First-principles data

crystal	system	functional	remark	result
bond-breaking step (CH₃)₃CNH₂* → (CH₃)₃CNH* + hydrogen adatom on molybdenum (110) with a preadsorbed NH density of 10.7 nm⁻²	supercell area of 1.12 nm²	RPBE//rev-vdW-DF2	the reactant is unbound in this method, so this means little	intrinsic activation energy of the surface step, from the adsorbed reactant 1.35 eV
conversion of S(O)₂(OH)(OOH) and SiH₂(OH)(GeH₃) to H₂SO₄ and SiH₂(OH)(OGeH₃) in an aqueous medium	in pure water, 1 M undissociated molecules, continuum solvation only	ωB97M-V/C-PCM//B3LYP-D4	checked against only a few measurements	reaction free energy at 25 °C -479.9 kJ/mol
interstitial O near the HfO₂/Si(001) interface	0.6 Å from interface 2 into the Si, lower (001) Si face in contact with HfO₂, 2×Si bonds for Q = +2, 2×Si bonds for Q = 0	r2SCAN meta-GGA	one site in one model; the same calculation in HSE06 missed its lab check	spacing of the (q/q−1) and (q+1/q) charge transition levels, U_eff = ε(q/q−1) − ε(q+1/q), at q = +1 -1.25 eV
Si₄O₅N₂/Si(001) interface	Si atom (bonded to 1 N at 1.80 Å and 3 Si at 2.29 to 2.45 Å; 1.0 Å from the defect's centre; 1.3 Å into the amorphous Si4O5N2 from the interface) at an N vacancy (charge -1; 1.6 Å into the amorphous Si4O5N2 from the interface) in a stack	PBEsol ΔSCF on HSE06 geometries	atoms' shifts narrowly missed their lab check; one small model of the interface; the frozen core made Si's shifts 12% too large in test molecules; not converged with the cell's size	Si 2p core-level shift relative to the same atom in the defect-free structure -1.97 eV; initial-state part of the defect-induced Si 2p BE shift (same atom, with vs. without the defect) -1.49 eV
*BH₃ → *BH₂ + *H on Rh(111) predosed with fluorine to 11.9 atoms nm⁻²	supercell area of 1.01 nm²	rev-vdW-DF2	not checked against measurements	reaction energy E_rxn, non-interacting separate adsorbates 0.19 eV
a shorted capacitor of polar (Pca21) Hf0.5Zr0.5O2 (001) between Ti-ended TiN(111) electrodes	8 cation planes thick, ordered alloy, rock-salt TiN strained to fit the film, abrupt single-domain model, polarization counted from cubic fluorite, with 1/2 H added for each outermost cation at its top interface, at the bottom electrode	RPBE on r2SCAN+rVV10 geometries	the same calculation in r2SCAN+rVV10 missed its lab check; includes any change in the interface's bonding	change in electron Schottky barrier height on polarization reversal (P away from minus toward the electrode) 0.53 eV
bilayer of GaSe-type Ga2SSe (Se-Ga-Ga-S from the bottom) on ZrS2 sliding from AbC AbbA to AbC BccB stacking	stacking listed bottom to top, anions in uppercase, layers strained to a common in-plane lattice constant	rev-vdW-DF2	not checked against measurements; sensitive to the choice of valence shells	interlayer binding energy (in AbC AbbA stacking) 18.12 meV/Å²; energy barrier to sliding out of AbC AbbA stacking 22.58 meV per unit cell; areal sliding barrier from AbC AbbA stacking 1.929 meV Å⁻²; interlayer sliding barrier for sliding away from AbC BccB stacking 5.92 meV per unit cell; peak interlayer shear stress (out of AbC AbbA stacking) 393 MPa
OH-terminated m-ZrO₂(1̄11) (4.5 bridging OH nm⁻²)	surface Zr atom (bonded to 6 O, and to C of the adsorbate; 1.8 Å below the adsorbate-free surface's top heavy atom) beside reacted CF2 (split into CHFO (with OH from the slab, on Zr) and F (on Zr)), adsorbed at a surface density of 0.75 × 10¹⁴ per cm²	HSE06 ΔSCF on r2SCAN+rVV10 geometries	its lab check passed, but had no case like this; its calibration, in a metal, may not carry over; other products may be lower; less sure for a transition metal in a compound	Zr 3d5/2 binding energy (referenced to the vacuum level of the adsorbate-free surface, calibrated to one measured line) 186.11 eV